Calculated properties

rhombohedral Li12UN6 (R-3) by r²SCAN -> conduction-band density-of-states effective mass 8.0 m₀, effective conduction band density of states (300 K) 5.6e+20 cm^-3, E_CB2 − E_CB1 0.81 eV, effective mass (holes) 2.1 m₀, mh* (DOS) 3.5 m₀, valence band effective density of states Nv at 300 K 1.6e+20 cm^-3
orthorhombic CsLiPuSe3 (Cmcm) by r²SCAN+rVV10 -> conduction-band density-of-states effective mass 9.9 m₀, effective conduction band density of states (300 K) 7.8e+20 cm^-3, spacing of the two lowest conduction bands in the spin channel of the CBM 0.00 eV, effective mass (holes) 1.7 m₀, mh* (DOS) 3.8 m₀, valence band effective density of states Nv at 300 K 1.9e+20 cm^-3
orthorhombic Ba2ZnHfS5 (Cmc21) by r²SCAN+rVV10 -> conduction-band density-of-states effective mass 0.79 m₀, effective conduction band density of states (300 K) 1.7e+19 cm^-3, E_CB2 − E_CB1 0.30 eV, effective mass (holes) 1.3 m₀, mh* (DOS) 1.3 m₀, valence band effective density of states Nv at 300 K 3.6e+19 cm^-3
orthorhombic Rb2PdBi2 (Cmcm) by r²SCAN+rVV10 -> conduction-band density-of-states effective mass 0.79 m₀, effective conduction band density of states (300 K) 1.8e+19 cm^-3, E_CB2 − E_CB1 0.23 eV, effective mass (holes) 1.3 m₀, mh* (DOS) 3.0 m₀, valence band effective density of states Nv at 300 K 1.3e+20 cm^-3
triclinic C15H20Cl2N2Ru (P-1) by r²SCAN+rVV10 -> conduction-band density-of-states effective mass 5.2 m₀, effective conduction band density of states (300 K) 3e+20 cm^-3, E_CB2 − E_CB1 0.11 eV, effective mass (holes) 34 m₀, mh* (DOS) 14 m₀, valence band effective density of states Nv at 300 K 1.3e+21 cm^-3
orthorhombic CsGdHgTe3 (Cmcm) by r²SCAN+rVV10 -> conduction-band density-of-states effective mass 0.36 m₀, effective conduction band density of states (300 K) 5.4e+18 cm^-3, spacing of the two lowest conduction bands in the spin channel of the CBM 0.25 eV, effective mass (holes) 0.49 m₀, mh* (DOS) 0.74 m₀, valence band effective density of states Nv at 300 K 1.6e+19 cm^-3
monoclinic CaPmReN4 (P21/m) by r²SCAN -> conduction-band density-of-states effective mass 1.6 m₀, effective conduction band density of states (300 K) 4.9e+19 cm^-3, E_CB2 − E_CB1 0.55 eV, effective mass (holes) 1.4 m₀, mh* (DOS) 3.2 m₀, valence band effective density of states Nv at 300 K 1.4e+20 cm^-3
Bi2ZnCrO6 (P1) by r²SCAN+U -> conduction-band density-of-states effective mass 1.9 m₀, effective conduction band density of states (300 K) 6.5e+19 cm^-3, spacing of the two lowest conduction bands in the spin channel of the CBM 2.14 eV, absolute energy difference between the majority- and minority-spin conduction band edges 1.61 eV, effective mass (holes) 2.8 m₀, mh* (DOS) 3.1 m₀